- ZrC [Fm-3m], W interstitial defect ($\mathrm{W_{i}}$): r2SCAN meta-GGA QTAIM atomic charge q(W) 1.14 e, magnetic moment on the W atom 0 μB, trace of the relaxation volume tensor 28.7 Å^3, shortest tungsten-carbon distance 1.98 angstrom, shortest tungsten-zirconium distance 2.52 angstrom
- clean InN(000-1)-2×2 with In adatoms, reaction Al(CH3)3(g) → Al(CH3)2* + CH3* (dissociative adsorption; Al(CH3)2 goes to the N rest atom and CH3 to the In adatom) at an adatom and the nearest rest atom (bare In and bare N), 1.30 nm² cell: rev-vdW-DF2//r²SCAN+rVV10 (remark: r2SCAN+rVV10 missed its lab check on barriers) activation energy from the adsorbed state 0.02 eV, E$_{TS}$ − E(separated reactants) -2.42 eV, E$_{a}$,rev 0.80 eV
- CH$_{2}$C(C)C(C)CH$_{2}$(a) → 2 CH$_{2}$CC(a) over the Al/Ru-terminated RuAl(110) facet: rev-vdW-DF2 (remark: not checked against measurements) Δ$_{r}$E for separately adsorbed species 0.53 eV
- surface reaction MoO$_{2}$F$_{2}$_ads → MoOF$_{2}$_ads + O_ads on Mo(110) with 10.7 × 10¹⁴ cm⁻² of preadsorbed F, 1.12 nm² cell: harmonic transition-state theory on rev-vdW-DF2 (remark: this method missed its lab check on clean surfaces' barriers; the layer has a lower arrangement that the search missed; the layer rearranges into a higher form than its reference, and a lower one may exist; only an estimate, as no saddle converged; may be too fast, as any rise to the separated fragments isn't counted) common logarithm of the reaction probability per surface collision from the gas phase at 300 °C, layer blocking not included 0.0